a dielectric-dependent hybrid + spin-orbit coupling gives Ba0.5Pb0.5Hf0.5Ti0.5O3/BaHf0.5Sn0.5O3 on Ba0.5Pb0.5Hf0.5Ti0.5O3(001) a valence-band offset (Ba₀.₅Pb₀.₅Hf₀.₅Ti₀.₅O₃ minus BaHf₀.₅Sn₀.₅O₃) of 0.980 eV, a calculated bandgap of Ba₀.₅Pb₀.₅Hf₀.₅Ti₀.₅O₃ of 3.59 eV and a calculated bandgap of BaHf₀.₅Sn₀.₅O₃ of 6.88 eV.

a dielectric-dependent hybrid + spin-orbit coupling predicts that the Ba₀.₅Ca₀.₅Hf₀.₂₅Sn₀.₇₅O₃/KTaₓNb₁₋ₓO₃ (x = 0.5) heterojunction, (001) orientation, at the in-plane lattice constant of Ba₀.₅Pb₀.₅TiO₃ has a valence-band offset (Ba₀.₅Ca₀.₅Hf₀.₂₅Sn₀.₇₅O₃ minus KTa₀.₅Nb₀.₅O₃) of -0.480 eV, a calculated bandgap of Ba₀.₅Ca₀.₅Hf₀.₂₅Sn₀.₇₅O₃ of 5.34 eV and a calculated bandgap of KTa₀.₅Nb₀.₅O₃ of 3.32 eV.

HSE06 + spin-orbit coupling predicts that the AlₓGa₁₋ₓN (x = 0.0625)/InₓGa₁₋ₓN (x = 0.25) heterojunction, (0001) orientation, at the in-plane lattice constant of GaN (remark: this method failed a lab check: barrier for holes) has a valence-band offset (Al₀.₀₆₂₅Ga₀.₉₃₇₅N minus In₀.₂₅Ga₀.₇₅N) of -0.323 eV.

HSE06 + spin-orbit coupling gives the InP/ZnSe heterojunction, (110) orientation, at the in-plane lattice constant of ZnSe₀.₇₅Te₀.₂₅ a valence-band offset (InP minus ZnSe) of 0.546 eV, a calculated bandgap of InP of 1.43 eV and a calculated bandgap of ZnSe of 2.11 eV.

a dielectric-dependent hybrid + spin-orbit coupling gives the β-AlInₓGa₁₋ₓO₃ (x = 0.5)/β-Al₁.₅In₀.₂₅Ga₀.₂₅O₃ heterojunction, (001) orientation, at the in-plane lattice constant of β-Ga₂O₃ (remark: this method failed a lab check: barrier for holes) a valence-band offset (β-AlIn₀.₅Ga₀.₅O₃ minus β-Al₁.₅In₀.₂₅Ga₀.₂₅O₃) of 0.355 eV.

a dielectric-dependent hybrid + spin-orbit coupling gives the YₓBi₁₋ₓScO₃ (x = 0.5)/KNbO₃ heterojunction, (001) orientation, at the in-plane lattice constant of GdScO₃ a valence-band offset (Y₀.₅Bi₀.₅ScO₃ minus KNbO₃) of 0.841 eV, a calculated bandgap of Y₀.₅Bi₀.₅ScO₃ of 4.19 eV and a calculated bandgap of KNbO₃ of 2.93 eV.

HSE06 + spin-orbit coupling gives the ZnTe/InAs heterojunction, (110) orientation, at the in-plane lattice constant of InAs a valence-band offset (ZnTe minus InAs) of -0.123 eV, a calculated bandgap of ZnTe of 1.99 eV and a calculated bandgap of InAs of 0.300 eV.

HSE06 + spin-orbit coupling predicts that the HgₓMg₁₋ₓS (x = 0.0625)/Ge heterojunction, (110) orientation, at the in-plane lattice constant of Ge has a valence-band offset (Hg₀.₀₆₂₅Mg₀.₉₃₇₅S minus Ge) of -2.91 eV, a calculated bandgap of Hg₀.₀₆₂₅Mg₀.₉₃₇₅S of 3.79 eV and a calculated bandgap of Ge of 0.716 eV.

a dielectric-dependent hybrid + spin-orbit coupling predicts that the CaₓPb₁₋ₓSnO₃ (x = 0.5)/BiScO₃ heterojunction, (001) orientation, at the in-plane lattice constant of BiScO₃ has a valence-band offset (Ca₀.₅Pb₀.₅SnO₃ minus BiScO₃) of -0.101 eV, a calculated bandgap of Ca₀.₅Pb₀.₅SnO₃ of 3.32 eV and a calculated bandgap of BiScO₃ of 3.49 eV.

a dielectric-dependent hybrid + spin-orbit coupling predicts that the SrZrO₃/SrZrₓSn₁₋ₓO₃ (x = 0.75) heterojunction, (001) orientation, at the in-plane lattice constant of LaLuO₃ has a valence-band offset (SrZrO₃ minus SrZr₀.₇₅Sn₀.₂₅O₃) of 0.0415 eV, a calculated bandgap of SrZrO₃ of 5.83 eV and a calculated bandgap of SrZr₀.₇₅Sn₀.₂₅O₃ of 6.01 eV.

HSE06 + spin-orbit coupling predicts that GaN/Al0.5Ga0.5N on GaN(10−10) (remark: this method failed a lab check: barrier for holes) has a valence-band offset (GaN minus Al₀.₅Ga₀.₅N) of 0.269 eV.

a dielectric-dependent hybrid + spin-orbit coupling predicts that the β-AlGaO₃/β-Al₀.₅In₀.₂₅Ga₁.₂₅O₃ heterojunction, (010) orientation, at the in-plane lattice constant of β-Ga₂O₃ (remark: this method failed a lab check: barrier for holes) has a valence-band offset (β-AlGaO₃ minus β-Al₀.₅In₀.₂₅Ga₁.₂₅O₃) of -0.0900 eV.

HSE06 + spin-orbit coupling predicts that the AlₓGa₁₋ₓN (x = 0.1875)/In₀.₁₂₅Al₀.₈₁₂₅Ga₀.₀₆₂₅N heterojunction, (101̄0) orientation, at the in-plane lattice constant of GaN (remark: this method failed a lab check: barrier for holes) has a valence-band offset (Al₀.₁₈₇₅Ga₀.₈₁₂₅N minus In₀.₁₂₅Al₀.₈₁₂₅Ga₀.₀₆₂₅N) of 0.302 eV.

a dielectric-dependent hybrid + spin-orbit coupling predicts that the β-Ga₂O₃/β-(AlₓGa₁₋ₓ)₂O₃ (x = 0.375) heterojunction, (2̄01) orientation, at the in-plane lattice constant of β-Al₀.₇₅Ga₁.₂₅O₃ (remark: this method failed a lab check: barrier for holes) has a valence-band offset (β-Ga₂O₃ minus β-Al₀.₇₅Ga₁.₂₅O₃) of 0.139 eV.

a dielectric-dependent hybrid + spin-orbit coupling gives the SrZrO₃/PbHfO₃ heterojunction, (001) orientation, at the in-plane lattice constant of KTaO₃ a valence-band offset (SrZrO₃ minus PbHfO₃) of -1.28 eV, a calculated bandgap of SrZrO₃ of 5.90 eV and a calculated bandgap of PbHfO₃ of 3.05 eV.

HSE06 + spin-orbit coupling predicts that the InAs/MgSe heterojunction, (110) orientation, at the in-plane lattice constant of InAs₀.₆₂₅P₀.₃₇₅ has a valence-band offset (InAs minus MgSe) of 1.86 eV, a calculated bandgap of InAs of 0.347 eV and a calculated bandgap of MgSe of 3.39 eV.

a dielectric-dependent hybrid + spin-orbit coupling gives KNbO3/SrSnO3 on SrSnO3(001) a valence-band offset (KNbO₃ minus SrSnO₃) of 0.734 eV, a calculated bandgap of KNbO₃ of 2.80 eV and a calculated bandgap of SrSnO₃ of 4.28 eV.

a dielectric-dependent hybrid + spin-orbit coupling gives β-Al0.75Ga1.25O3/β-Al0.5Ga1.5O3 on β-Ga2O3(010) (remark: this method failed a lab check: barrier for holes) a valence-band offset (β-Al₀.₇₅Ga₁.₂₅O₃ minus β-Al₀.₅Ga₁.₅O₃) of -0.0618 eV.

a dielectric-dependent hybrid + spin-orbit coupling predicts that the β-Al₀.₂₅In₀.₂₅Ga₁.₅O₃/β-(InₓGa₁₋ₓ)₂O₃ (x = 0.125) heterojunction, (2̄01) orientation, at the in-plane lattice constant of β-Ga₂O₃ (remark: this method failed a lab check: barrier for holes) has a valence-band offset (β-Al₀.₂₅In₀.₂₅Ga₁.₅O₃ minus β-In₀.₂₅Ga₁.₇₅O₃) of -0.0255 eV.

a dielectric-dependent hybrid + spin-orbit coupling gives the β-(AlₓGa₁₋ₓ)₂O₃ (x = 0.375)/β-(InₓGa₁₋ₓ)₂O₃ (x = 0.125) heterojunction, (2̄01) orientation, at the in-plane lattice constant of β-Ga₂O₃ (remark: this method failed a lab check: barrier for holes) a valence-band offset (β-Al₀.₇₅Ga₁.₂₅O₃ minus β-In₀.₂₅Ga₁.₇₅O₃) of -0.243 eV.

HSE06 + spin-orbit coupling predicts that the In₀.₄₃₇₅Ga₀.₅₆₂₅As₀.₃₁₂₅Sb₀.₆₈₇₅/In₀.₁₈₇₅Al₀.₀₆₂₅Ga₀.₇₅Sb heterojunction, (001) orientation, at the in-plane lattice constant of In₀.₃₇₅Al₀.₆₂₅Sb (remark: a layer has next to no gap) has a valence-band offset (In₀.₄₃₇₅Ga₀.₅₆₂₅As₀.₃₁₂₅Sb₀.₆₈₇₅ minus In₀.₁₈₇₅Al₀.₀₆₂₅Ga₀.₇₅Sb) of -0.0376 eV and a calculated bandgap of In₀.₁₈₇₅Al₀.₀₆₂₅Ga₀.₇₅Sb of 0.239 eV.

a dielectric-dependent hybrid + spin-orbit coupling predicts that the BaTiO₃/BaₓPb₁₋ₓTiO₃ (x = 0.5) heterojunction, (001) orientation, at the in-plane lattice constant of Ba₀.₅Pb₀.₅TiO₃ has a valence-band offset (BaTiO₃ minus Ba₀.₅Pb₀.₅TiO₃) of -0.563 eV, a calculated bandgap of BaTiO₃ of 3.20 eV and a calculated bandgap of Ba₀.₅Pb₀.₅TiO₃ of 2.67 eV.

HSE06 + spin-orbit coupling gives Ge/Zn0.5Cd0.5S on GaAs(110) a valence-band offset (Ge minus Zn₀.₅Cd₀.₅S) of 2.03 eV, a calculated bandgap of Ge of 0.711 eV and a calculated bandgap of Zn₀.₅Cd₀.₅S of 2.54 eV.

HSE06 + spin-orbit coupling predicts that the CdₓZn₁₋ₓO (x = 0.125)/MgₓZn₁₋ₓO (x = 0.1875) heterojunction, (0001) orientation, at the in-plane lattice constant of GaN (remark: this method failed a lab check: barrier for holes) has a valence-band offset (Cd₀.₁₂₅Zn₀.₈₇₅O minus Mg₀.₁₈₇₅Zn₀.₈₁₂₅O) of 0.173 eV.